First-principles data

When CsFe4As3P in Amm2 is calculated with r2SCAN, the mean atomic volume is 27 Å³ per atom.
We ran PBEsol on Al2 Be3 Ni1 in Cmcm and found that its mean atomic volume is 10 Å³ per atom.
We ran r2SCAN on Cs1 F7 Ti2 in P4/mmm (remark: the magnetic order is undecided) and found that its maximum atomic magnetic moment μ$_{max}$ is 0.77 μB, its μ_0M_s is 0.14 T and its ferromagnetic stabilization energy relative to the lowest competing magnetic order is 0.0 meV per magnetic atom.
We ran PBEsol+DMFT at 600 K with a fixed double counting on Be1 Co2 in I4/mcm (double counting: fixed, kelvin: 600) and found that its magnetic-ion contribution to the states at the poorer edge of the DMFT gap (0 if there is no gap or a wide band sets it) is 0.0 %.
When K2BrCl in Fd-3m is calculated with HSEsol, the computed minimum direct energy gap is 5.75 eV, the density is 2.46 g/cc and the E$_{compound}$ − E$_{competing}$ phases is 3 meV atom⁻¹.
When rocksalt LiF is calculated with r2SCAN, the band gap temperature coefficient near 300 K at fixed lattice (r2SCAN phonons) is -1.323 meV/K.
We ran r2SCAN+rVV10 on Cl6 Cs2 K1 Tl1 in Fm$\bar{3}$m and found that its formation energy per atom is -1.8 eV/atom.
When WCo2B3 in P21/m is calculated with r2SCAN, the mean atomic volume is 9 Å³ per atom.
We ran PBE on LiB6 in Pm-3m and found that its mean atomic volume is 10 Å³ per atom.
When Ba2 Br5 Rb1 in I4/mcm is calculated with HSE06, the computed energy gap is 5.2 eV.
When H1 Mn1 O2 in P2$_1$ is calculated with HSE06, the bandgap calculated with the HSE06 hybrid functional is 1.55 eV.
We ran vdW-DF3-opt2 on Ga1 Na1 S2 in I$\bar{4}$2d and found that its density is 2.87 g/cc.